Calculated properties

formula & space group & case & method & remark & result & measured \\
\hline
Ge$_{4}$MgSSe$_{4}$ & No. 160 & - & rVV10 & - & CBM effective mass 0.24 m₀ & - \\
BiSc$_{3}$In$_{2}$N$_{6}$ & No. 156 & - & GW (G₀W₀@HSE06) & - & theoretical energy gap 1.61 eV & - \\
Ir$_{5}$Ni & No. 123 & - & DFT-HSE06 & - & V/N 13.4 Å³/atom & - \\
B19 MoIr & Pmma & -3% uniaxial strain along [001] & DFT-HSE06 & - & theoretical energy gap 0.00 eV & unstrained MoIr (Pmma): band gap = 0 eV (a metal, no gap) \\
CsCaSbCl6 & P312 & - & PET-OMat-S (machine-learned potential) & without LO-TO splitting & highest Γ-point phonon frequency 246 cm⁻¹ & - \\
Pd$_{3}$Zn & No. 221 & -1.5% biaxial strain in the (001) plane & LDA (VWN) & - & average DOS within approximately ±0.2 eV of the Fermi level 1.038 states/eV per atom; ⟨v$_{F}$⟩ 3.535 10⁵ m/s & - \\
FeCu$_{3}$ & No. 123 & - & DFT-r2SCAN & - & average DOS within approximately ±0.4 eV of the Fermi level 0.672 states/eV per atom; G$_{VRH}$ 55.77 GPa; Young's modulus (Voigt–Reuss–Hill average) 149.4 GPa; elastic stiffness constant C$_{11}$ 191.0 GPa; elastic stiffness constant C$_{12}$ 150.3 GPa; elastic stiffness constant C$_{13}$ 128.4 GPa & - \\
RuPdGe$_{2}$ & No. 123 & - & DFT-PBEsol & - & Debye temperature derived from elastic moduli 282.3 K & - \\